Crystal  Symmetry  Case  Method  Remark  Result
4H-silicon carbide  P63mc  carbon self-interstitial (C_i), total magnetic moment 0 μB for q = +2 and 1 μB for q = +1  HISS  -  mass-weighted displacement ΔQ between the charge states (+2/+1) 1.06 amu^½ Å; largest displacement of an atom between the charge states (+2/+1) 0.09 Å
wurtzite gallium nitride  P63mc  gallium self-interstitial (Ga_i), total magnetic moment 1 μB for q = +2 and 0 μB for q = +1  HSE06  -  mass-weighted displacement ΔQ between the charge states (+2/+1) 6.61 amu^½ Å; largest displacement of an atom between the charge states (+2/+1) 0.70 Å
monoclinic HfO2  P21/c  As on Hf's site, net spin 1 μB at charge 0 and 0 μB at charge -1  HISS  one charge is never the lowest (negative U)  mass-weighted displacement ΔQ between the charge states (0/-1) 2.43 amu^½ Å; largest displacement of an atom between the charge states (0/-1) 0.29 Å
corundum (aluminum oxide)  -  cobalt interstitial defect (Co_i), total magnetic moment 2 μB for q = +1 and 1 μB for q = 0  r2SCAN  one charge is never the lowest (negative U)  mass-weighted displacement ΔQ between the charge states (+1/0) 4.92 amu^½ Å; largest displacement of an atom between the charge states (+1/0) 0.55 Å